{"formula": "La₂MgSnC", "sg": "P4/mmm, No. 123", "xc": "r2SCAN meta-GGA", "wavelength of the reflectance dip [nm]": 570, "reflectance at the dip [%]": 42}
{"formula": "ZrTi₂AgC", "sg": "P4/mmm, No. 123", "xc": "r2SCAN meta-GGA", "wavelength of the reflectance dip [nm]": 740, "reflectance at the dip [%]": 47}